Computed values

Formula & Space group & System & Theory & Remark & Fractional contribution to the mode kinetic energy from a C neighbour 2.06 Å away from the Mg of the defect & Fraction of the mode's kinetic energy localized on the defect's Mg atom & Fractional contribution to the mode kinetic energy from a C neighbour 2.07 Å away from the Mg of the defect \\
\hline
4H-SiC & P63mc & As on Si's site next to Mg on Si's site, 4H polytype, charge -1, C1 symmetry, local vibrational mode: the 2nd highest of 5, mostly of atoms other than the defect's Mg, in a phonon gap & r²SCAN & the structure may be metastable in r2SCAN & 0.54 & 0.08 & 0.07 \\